Computed values

r²SCAN predicts that an undercoordinated Si site (three C neighbors, one dangling bond) to which H has been added near the boundary between SiO₂ and 4H-SiC(112̄0) (depth 0.8 Å in 4H-SiC, interface 2) (remark: one site in one model; a lower structure may be missing; the same calculation in HSE06 missed its lab check) has a binding energy (positive if bound) relative to interstitial H 6.8 Å into the 4H-SiC (Fermi level at the VBM of 4H-SiC) of 1.15 eV, a binding energy (positive if bound) relative to interstitial H 6.8 Å into the 4H-SiC (Fermi level at mid-gap of 4H-SiC) of 3.69 eV and a binding energy (positive if bound) relative to interstitial H 6.8 Å into the 4H-SiC (Fermi level at the CBM of 4H-SiC) of 2.55 eV.